[r2SCAN] wurtzite indium mononitride, point defect Clᵢ: chlorine Bader net charge at a total defect charge of +1 = -0.25 e